DFT results

HgZnS2 (P3m1), ε_biax = -0.8% in the (0001) plane
functional: LDA
V/N: 21.4 Å3/atom